Task: estimate the ωB97M-V/SMD//B3LYP-D4 result for the aqueous cleavage of the Hf-O bond of Hf(OH)3-OAl(OH)2(H2O) (a cluster model of doped or mixed HfO2) by water (microsolvated by 3 additional waters, hydrolysis in pure water) (remark: this method missed its lab check; includes the metal's uptake of water; the metal may hold too few waters; forms with a further bridge, which can be much lower, were left out).
Answer: electronic energy ΔE of the prereaction complex referenced to the free reactants -141.8 kJ mol⁻¹, electronic energy of the Hf–O bond-breaking TS with respect to the isolated reactants -83.8 kJ mol⁻¹ and electronic energy of the post-reaction complex with respect to the separated reactants -128.1 kJ mol⁻¹

Task: estimate the r²SCAN+rVV10 result for TiO2:Al (rutile, 2 Al_Ti + 1 V_O in 8 f.u.) (most stable candidate in the search, -1% biaxially strained (001) layer with monoclinic Cm symmetry) (remark: not checked against measurements).
Answer: average Al bond length 1.867 Å, minimum Al bond distance d_min 1.781 Å, effective number of neighbours coordinating aluminum 5.5, greatest distance of any Al atom from its ideal site 0.28 Å, average Ti bond length 1.923 Å and minimum Ti bond distance d_min 1.754 Å

Task: estimate the HSE06 result for chlorine substituting for oxygen in amorphous InGaZnO4 (O site originally coordinated by Ga (1.83 Å) and two Zn (1.93, 1.96 Å), EF at the CBM, referenced to ½Cl2 and ½O2) (remark: a learned potential made the glass; not checked against measurements; one site in one model).
Answer: formation energy at charge +1 1.01 eV

Q: What does PBE0-D3(BJ)//ωB97X-D3(BJ) give for the gas-phase ion-pair formation e⁻ + ZnMe(OPh) → Zn(OPh)⁻ + CH3⁺ + e⁻ (remark: not checked against measurements)?
A: The thermodynamic threshold (T = 0 K) is 10.91 eV.

Task: estimate the ωB97X-D3(BJ) result for gaseous SeI3 (name: selenium triiodide).
Answer: net Hirshfeld charge on the Se atom 0.14 e, least positive Hirshfeld partial charge among the iodine atoms -0.09 e, most positive iodine Hirshfeld atomic charge 0.04 e, Hirshfeld spin on Se 0.26, lowest Hirshfeld spin population (Nα − Nβ) on one I atom 0.04 and maximum Hirshfeld spin population on a single I atom 0.35

Q: What does rev-vdW-DF2//r²SCAN+rVV10 give for the reaction Ru(C6H6)(chd·H)* + H2 → RuH(C6H6)* + chd·H2 on amorphous Si3N4 with 4.3 NH2 and 4.3 NH per nm², carrying the product of N-H* + Ru(C6H6)(chd) → N-Ru(C6H6)(chd·H)* (1.16 nm² cell) (remark: not checked against measurements; a lower path may exist; a spin crossing wasn't calculated; its edge-sharing tetrahedra may be unusually reactive; one patch of a glass that a learned potential made; the precursor's own reaction is doubtful; the slab has a lower form)?
A: The activation barrier relative to the adsorbed state is 0.49 eV and the transition-state energy referenced to the reactants at infinite separation is 0.35 eV.

Q: What does r²SCAN+rVV10 on rev-vdW-DF2 geometries give for an ordered monolayer of the carboxylic acid C19H38O2 (R-COOH → RCOO* + H*, R = octadecyl, H* on a surface anion) on bare anatase TiO2(101) (5.17 molecules per nm², 2 per cell) (remark: this kind of calculation missed its lab check; such changes were mostly too negative)?
A: The work function shift relative to the uncoated surface, from the vacuum potential step in the absence of band bending is -0.92 eV.

Task: estimate the r²SCAN on r²SCAN+rVV10 geometries result for a surface O atom (bonded to H and 2 Hf; 0.3 Å below the adsorbate-free surface's top heavy atom) beside the adsorbed product of the step O-H* + Hf(OtBu)4 → O-Hf(OtBu)3* + tBuOH on hydroxylated monoclinic HfO2(-111), with 2.3 terminal OH and 2.3 bridging OH per nm² (coverage 0.76 per nm²) (remark: the product may have lower forms).
Answer: ground-state q_Bader(O) -1.29 e and Bader charge on O in the core-hole state, including the charge of the hole -0.86 e

Task: estimate the HSE06 ΔSCF result for a Si atom (bonded to 4 O at 1.60 to 1.67 Å; 2.6 Å into the amorphous SiO2 from the SiO2/ZrO2 interface nearest the channel's lower face) in a stack of ZrO2/SiO2/Si(001) (remark: atoms' shifts narrowly missed their lab check; one small model of the interface; the frozen core made Si's shifts 12% too large in test molecules; includes this model's interface dipole).
Answer: Si 2p binding energy shift relative to the average inside the Si layer 4.58 eV

Task: estimate the r2SCAN result for an O atom (bonded to 3 In; 3.16 Å from the defect) at an O vacancy holding one H (charge -1; as H on metal; the missing O was bonded to 3 In and 1 Zn; nearest metals Zn at 1.9 Å, In at 2.2 Å, In at 2.2 Å, In at 2.8 Å and Zn at 3.5 Å) in amorphous InGaZnO_x (In/Ga/Zn molar ratio 2/1/1) (remark: not checked against measurements; a learned potential made the glass; it may ionize in a larger cell; metals trap two of the electrons, and in HSE06 such forms are almost never as stable as charge +1; without the cell's charged background, about 0.2 eV higher per unit of positive charge; with the core hole its sign may differ).
Answer: ΔEB(O 1s, initial state) with respect to the pristine-film O average -0.31 eV and O 1s binding energy shift without final-state effects, relative to the same atom in the absence of the defect 0.12 eV

Task: estimate the rev-vdW-DF2 result for the H-transfer step from adsorbed SiHF2 to the Rh(211) surface, SiHF2* → SiF2* + H* (remark: this method missed its lab check; the saddle is mainly another motion than the bond's breaking).
Answer: activation energy from the adsorbed reactant 0.03 eV

Task: estimate the rev-vdW-DF2 result for the reaction Co(tmeda)Cl* + Al(CH3)3Cl* → Co(tmeda)(CH3)Cl* + Al(CH3)2Cl* on Al/Co-terminated CoAl(110) (tmeda: tetramethylethylenediamine) (remark: this method missed its lab check; a lower minimum lies just before the saddle; only an estimate, as no saddle converged).
Answer: activation energy relative to the separately adsorbed reactants 0.61 eV